Calculated properties

## AlGa3Sb4 (space group P-43m)
PBEsol results
formation energy per atom: -0.1 eV per atom